{"formula": "β-Ga0.5Al1.5O3/β-AlGa0.75In0.25O3 interface on a (010) β-AlGaO3 substrate", "xc": "a dielectric-dependent hybrid + spin-orbit coupling", "conduction-band edge of the second layer above that of the first layer [eV]": -0.948, "computed band gap of the first layer [eV]": 6.927, "computed band gap of the second layer [eV]": 5.922}
{"formula": "β-Ga0.75Al1.25O3/β-In0.25Al0.75GaO3 interface on a (010) β-Ga0.75Al1.25O3 substrate", "xc": "a dielectric-dependent hybrid + spin-orbit coupling", "conduction-band edge of the second layer above that of the first layer [eV]": -0.893, "computed band gap of the first layer [eV]": 6.737, "computed band gap of the second layer [eV]": 5.682}
{"formula": "KNb0.25Ta0.75O3/Bi0.5La0.5ScO3 interface on a (001) Bi0.5La0.5ScO3 substrate", "xc": "a dielectric-dependent hybrid + spin-orbit coupling", "remark": "this method failed a lab check: barrier for electrons", "conduction-band edge of the second layer above that of the first layer [eV]": 1.190}
{"formula": "MgTe/Cd0.6875Mg0.3125Te on CdTe(001)", "xc": "HSE06 + spin-orbit coupling", "conduction-band edge of the second layer above that of the first layer [eV]": -0.734, "valence-band edge of the first layer above that of the second layer [eV]": -0.475, "computed band gap of the first layer [eV]": 2.935, "computed band gap of the second layer [eV]": 1.725}
{"formula": "AlSb0.4375P0.5625/GaP0.375As0.625 interface on a (001) GaAs substrate", "xc": "HSE06 + spin-orbit coupling", "conduction-band edge of the second layer above that of the first layer [eV]": 0.251, "valence-band edge of the first layer above that of the second layer [eV]": 0.121, "computed band gap of the first layer [eV]": 1.234, "computed band gap of the second layer [eV]": 1.605}
{"formula": "In0.9375Al0.0625P0.6875Sb0.3125/Ga0.4375Al0.5625Sb interface on a (110) InP0.5Sb0.5 substrate", "xc": "HSE06 + spin-orbit coupling", "conduction-band edge of the second layer above that of the first layer [eV]": 0.976, "valence-band edge of the first layer above that of the second layer [eV]": -0.195, "computed band gap of the first layer [eV]": 0.304, "computed band gap of the second layer [eV]": 1.086}
{"formula": "Ga0.9375Al0.0625P/Ga0.3125Al0.6875P interface on a (001) Ga0.3125Al0.6875P substrate", "xc": "HSE06 + spin-orbit coupling", "conduction-band edge of the second layer above that of the first layer [eV]": -0.332, "valence-band edge of the first layer above that of the second layer [eV]": 0.385, "computed band gap of the first layer [eV]": 2.185, "computed band gap of the second layer [eV]": 2.237}
{"formula": "Zn0.125Cd0.875S0.6875Se0.3125/Cd0.5Zn0.5Se interface on a (001) InP substrate", "xc": "HSE06 + spin-orbit coupling", "conduction-band edge of the second layer above that of the first layer [eV]": 0.194, "valence-band edge of the first layer above that of the second layer [eV]": -0.316, "computed band gap of the first layer [eV]": 1.873, "computed band gap of the second layer [eV]": 1.751}
{"formula": "Y0.5La0.5ScO3/KTaO3 interface on a (001) Y0.5La0.5ScO3 substrate", "xc": "a dielectric-dependent hybrid + spin-orbit coupling", "remark": "this method failed a lab check: barrier for electrons", "conduction-band edge of the second layer above that of the first layer [eV]": -2.573}
{"formula": "InAs/Mg0.0625Zn0.9375Te interface on a (110) InAs substrate", "xc": "HSE06 + spin-orbit coupling", "remark": "this method failed a lab check: barrier for electrons", "conduction-band edge of the second layer above that of the first layer [eV]": 1.547}
{"formula": "Ga0.3125In0.6875Sb/InSb interface on a (110) In0.8125Al0.1875Sb substrate", "xc": "HSE06 + spin-orbit coupling", "remark": "a layer has next to no gap", "conduction-band edge of the second layer above that of the first layer [eV]": 0.181, "valence-band edge of the first layer above that of the second layer [eV]": -0.028, "computed band gap of the first layer [eV]": -0.040, "computed band gap of the second layer [eV]": 0.114}
{"formula": "Mg0.8125Cd0.1875Se/ZnS0.125Se0.3125Te0.5625 interface on a (001) InP substrate", "xc": "HSE06 + spin-orbit coupling", "conduction-band edge of the second layer above that of the first layer [eV]": 0.193, "valence-band edge of the first layer above that of the second layer [eV]": -1.297, "computed band gap of the first layer [eV]": 3.011, "computed band gap of the second layer [eV]": 1.908}
{"formula": "In0.8125Al0.125Ga0.0625P/Al0.8125In0.1875As interface on a (110) InP substrate", "xc": "HSE06 + spin-orbit coupling", "conduction-band edge of the second layer above that of the first layer [eV]": 0.431, "valence-band edge of the first layer above that of the second layer [eV]": -0.146, "computed band gap of the first layer [eV]": 1.500, "computed band gap of the second layer [eV]": 1.784}
{"formula": "BiIn0.25Sc0.75O3/Pb0.5Sr0.5SnO3 interface on a (001) BiIn0.25Sc0.75O3 substrate", "xc": "a dielectric-dependent hybrid + spin-orbit coupling", "remark": "this method failed a lab check: barrier for electrons", "conduction-band edge of the second layer above that of the first layer [eV]": -0.489}
{"formula": "In0.375Al0.625As0.5P0.5/AlP0.375As0.625 interface on a (001) GaAs substrate", "xc": "HSE06 + spin-orbit coupling", "conduction-band edge of the second layer above that of the first layer [eV]": -0.244, "valence-band edge of the first layer above that of the second layer [eV]": 0.178, "computed band gap of the first layer [eV]": 2.001, "computed band gap of the second layer [eV]": 1.935}
{"formula": "In0.4375Ga0.5625As0.0625P0.9375/GaP0.1875As0.8125 interface on a (001) GaP0.9375Sb0.0625 substrate", "xc": "HSE06 + spin-orbit coupling", "conduction-band edge of the second layer above that of the first layer [eV]": 0.089, "valence-band edge of the first layer above that of the second layer [eV]": -0.342, "computed band gap of the first layer [eV]": 1.926, "computed band gap of the second layer [eV]": 1.673}
{"formula": "ZnSe/Zn0.75Cd0.25Se on ZnSe(001)", "xc": "HSE06 + spin-orbit coupling", "conduction-band edge of the second layer above that of the first layer [eV]": -0.282, "valence-band edge of the first layer above that of the second layer [eV]": -0.063, "computed band gap of the first layer [eV]": 2.323, "computed band gap of the second layer [eV]": 1.978}
{"formula": "LaScO3/KTaO3 on NdScO3(001)", "xc": "a dielectric-dependent hybrid + spin-orbit coupling", "remark": "this method failed a lab check: barrier for electrons", "conduction-band edge of the second layer above that of the first layer [eV]": -2.502}
{"formula": "ZnS0.4375Se0.1875Te0.375/Zn0.5Cd0.5S0.9375Se0.0625 interface on a (001) GaAs substrate", "xc": "HSE06 + spin-orbit coupling", "conduction-band edge of the second layer above that of the first layer [eV]": -0.664, "valence-band edge of the first layer above that of the second layer [eV]": 1.060, "computed band gap of the first layer [eV]": 2.097, "computed band gap of the second layer [eV]": 2.493}
{"formula": "Cd0.25Mg0.75S0.625Te0.375/ZnTe0.875Se0.125 interface on a (001) GaSb substrate", "xc": "HSE06 + spin-orbit coupling", "conduction-band edge of the second layer above that of the first layer [eV]": 0.131, "valence-band edge of the first layer above that of the second layer [eV]": -0.731, "computed band gap of the first layer [eV]": 2.406, "computed band gap of the second layer [eV]": 1.806}
{"formula": "YLuO3/SrTi0.75Zr0.25O3 interface on a (001) YLuO3 substrate", "xc": "a dielectric-dependent hybrid + spin-orbit coupling", "remark": "this method failed a lab check: barrier for electrons", "conduction-band edge of the second layer above that of the first layer [eV]": -2.997}
{"formula": "InAs0.75Sb0.25/In0.0625Al0.9375Sb on Al0.75Ga0.25Sb(001)", "xc": "HSE06 + spin-orbit coupling", "conduction-band edge of the second layer above that of the first layer [eV]": 1.382, "valence-band edge of the first layer above that of the second layer [eV]": 0.030, "computed band gap of the first layer [eV]": 0.057, "computed band gap of the second layer [eV]": 1.469}
{"formula": "Si0.625Ge0.375/Si0.875Ge0.125 on Si(110)", "xc": "HSE06 + spin-orbit coupling", "conduction-band edge of the second layer above that of the first layer [eV]": -0.049, "valence-band edge of the first layer above that of the second layer [eV]": 0.270, "computed band gap of the first layer [eV]": 0.795, "computed band gap of the second layer [eV]": 1.016}
{"formula": "Sr0.5Ba0.5HfO3/BaTiO3 interface on a (001) PrScO3 substrate", "xc": "a dielectric-dependent hybrid + spin-orbit coupling", "remark": "this method failed a lab check: barrier for electrons", "conduction-band edge of the second layer above that of the first layer [eV]": -2.104}